First-principles data

Task: estimate the PET-OMat-S (machine-learned potential) result for tetragonal SrZn2InGa (space group I4mm, #107) (remark: without LO-TO splitting).
Answer: highest zone-center phonon frequency 172 cm⁻¹

Q: What does DFT-HSE06 give for orthorhombic Ti3TaMo8 (001) (space group Immm, #71) (9.5 Å film)?
A: The work function is 4.02 eV.

Q: What does DFT (LDA) give for tetragonal Y3Ru2Au (110) (space group P4/mmm, #123) (4.8 Å film)?
A: The calculated band gap is 0.00 eV.

Task: estimate the vdW-DF2 result for cubic Ti4Ni3Ag5Al4 (space group P-43m, #215).
Answer: density of states within about 0.4 eV of the Fermi level 0.614 states/eV per atom and energy of mixing from TiAg2Al and TiNi2Al in the Fm-3m structure 55.40 meV/atom

Q: What does DFT-PBEsol give for RhCoCuAl3 (space group Amm2)?
A: The volume is 12.5 Å³ per atom.

Task: estimate the DFT-PBEsol result for a neutral O interstitial in La8SiBi5 (space group I-4) (28-atom cell, from the pure elements).
Answer: formation energy -4.52 eV

Q: What does DFT-r2SCAN give for monoclinic Ba2Cu2HfS5 (space group C2/m, #12)?
A: The mean electron effective mass is 0.48 electron masses.

Task: estimate the vdW-DF3-opt2 result for a Sn-on-vanadium substitution in trigonal CV2 (space group P-3m1, #164) (16.7% Sn) (remark: doubtful: the average over energy may be far from the value at the Fermi level itself, and can even change the other way).
Answer: density of states within about 0.4 eV of the Fermi level 0.586 states/eV per atom

Q: What does HSE06+BSE give for a nanosheet of orthorhombic ordered W0.5Mo0.5S0.5Se1.5 (space group Pmc21, #26) (1 layer)?
A: The binding energy of the lowest direct exciton is 0.505 eV and the energy of the lowest bright exciton is 1.666 eV.

Task: estimate the HISS result for orthorhombic TiV4Mo (space group Cmmm, #65).
Answer: calculated band gap 0.00 eV

Q: What does DFT-r2SCAN give for tetragonal WIr5Al4 (101) (space group P4/mmm, #123) (11.4 Å film)?
A: The surface energy is 2.90 J/m².

Task: estimate the HSEsol result for tetragonal FeNi5 (110) (space group P4/mmm, #123) (10.4 Å film) (remark: doubtful: the cells may be in different spin or electronic states, so their differences needn't come from the stated change).
Answer: net magnetic moment 1.21 μB per atom

Q: What does PBEsol+DMFT give for Te substituting for Se (next to 1 Sn and 2 Ta) in VSn2TaSe8 (space group P2/m) (1 in 16) (remark: doubtful: the cells may differ in a second way, such as a distortion that only some of them made, so their differences needn't come from the stated change)?
A: The largest lasting moment of a d shell in the paramagnet is 1.522 μB and the largest instantaneous moment of a d shell is 2.211 μB.

Q: What does r2SCAN+D3(BJ) give for γ-H4NBr?
A: The shear modulus (Hill average) is 11.53 GPa, the Young's modulus (Hill average) is 28.49 GPa, the elastic constant C11 is 34.26 GPa, the elastic constant C12 is 15.02 GPa, the elastic constant C13 is 8.25 GPa and the elastic constant C33 is 31.48 GPa.

Q: What does r2SCAN+rVV10 give for the (100) surface of BaNi3P2 (space group C2/m) (13.2 Å film)?
A: The work function is 3.31 eV.

Task: estimate the DFT-PBEsol result for a W-on-Mo substitution in rhombohedral Mo2Cr3Fe (space group R-3m, #166) (1 in 8).
Answer: substitution energy -0.09 eV

Q: What does DFT-HSE06 give for the (100) surface of IrPd2Zn5 (space group I4/mmm) (9.7 Å film)?
A: The calculated band gap is 0.00 eV.

Task: estimate the SOGGA result for monoclinic KGeF3 (010) (space group P21/m, #11) (11.2 Å film).
Answer: electron affinity 1.69 eV

Q: What does PBEsol+U give for a Sr-on-Lu substitution in scheelite lutetium orthovanadate (1 in 4)?
A: The net spin moment of the cell is 0.994 μB and the largest spin moment on one atom is 0.124 μB.

Task: estimate the DFT-r2SCAN result for tetragonal CaPdAgSi2 (space group I-4m2, #119).
Answer: lattice constant a 4.243 Å, lattice constant c 10.07 Å, density 5.689 g/cm³, mean distance to the nearest neighbour 2.579 Å and shortest distance between two atoms 2.321 Å

Q: What does DFT-r2SCAN give for the (110) surface of Y4ScSe4 (space group I4/m) (6.2 Å film)?
A: The work function is 3.15 eV.

Task: estimate the LAK result for a Sn-on-Al substitution (site 2 of 3) in orthorhombic ordered Ga0.625Al0.375As0.125Sb0.875 (space group Pmm2, #25) (1 in 6) (remark: doubtful: it includes the strain energy of another functional's geometry).
Answer: substitution energy 0.96 eV

Q: What does DFT-r2SCAN give for tetragonal TaW (space group P4/nmm, #129)?
A: The volume is 16.9 Å³ per atom.

Task: estimate the r2SCAN+rVV10 result for S substituting for N (next to 2 C) in FeC6N6H8O2 (space group C2/m) (1 in 12).
Answer: lattice constant a 12.45 Å, lattice constant b 7.355 Å, lattice constant c 6.675 Å, mean distance from the doped site to its 2 nearest neighbours 1.785 Å and change in volume per atom 6.659 %